Computed values

At the r²SCAN+SOC level, monoclinic AgCu₇PbN₃ (Cm) (two dopants in close proximity) shows a theoretical energy gap between occupied and unoccupied states of 0.000 eV.